Simulation summary

Al$_{2}$Pt (space group #225), Zn incorporated on the Al sublattice, rich limits set by the pure elements or spontaneous vacancies, ignoring other compounds by DFT (r2SCAN) (remark: not checked against measurements) => solution energy of Zn under Pt-rich conditions, relative to bulk Zn -0.61 eV, solution energy of Zn under Al-rich conditions, relative to bulk Zn 0.84 eV
Mo dissolved interstitially in a-SiCN:H with 21% H, charge +1, Fermi level at mid-gap, mean over cells' lowest sites by r2SCAN+rVV10 on r2SCAN geometries (remark: not checked against measurements; the glass is a bond-switching model; the guest binds to a flaw of the glass in some cells; the glass settled further in some cells) => formation energy in the Mo-rich limit (bulk Mo reference) 1.46 eV, solution energy relative to a free molybdenum atom -4.53 eV
Ta$_{4}$N$_{5}$ (space group #87), La incorporated on the Ta sublattice by RPBE on r2SCAN geometries (remark: not checked against measurements) => heat of solution of lanthanum (references: bulk La and bulk Ta) 2.25 eV
Mo interstitial in a-W$_{2}$C, relaxed from the largest voids, mean over sites by RPBE on r2SCAN geometries (remark: not checked against measurements; a learned potential made the glass; an estimate, as the glass settled further at some sites) => formation energy in the Mo-rich limit (bulk Mo reference) 0.96 eV